DFT results

Formula  Case  Theory  Remark  Result
NH₂-terminated α-cristobalite SiO₂(101) (4.9 NH₂/nm²)  band of the Si-N stretch of NH2 bonded to Si (mixed with the motion of the slab's own bonds; one mode per cell) at the reacting site after the step N-H* + Hf(NEtMe)4 → N-Hf(NEtMe)3* + HNEtMe, supercell cross-section 1.6 nm²  r2SCAN+rVV10  such values missed their lab check in r2SCAN+rVV10; one of several forms of this termination; the product may have lower forms  harmonic vibrational wavenumber ν̃ 928 cm-1; harmonic band position after H → D exchange 878 cm-1
silicon  C–Pt complex (C_Si–Pt_Si), charge -1, Cs but nearly C3v symmetry, local vibrational mode: the 2nd highest of 2  HSE06 at r2SCAN's lattice  -  harmonic frequency calculated in the 64-atom host supercell with one k-point 685 cm-1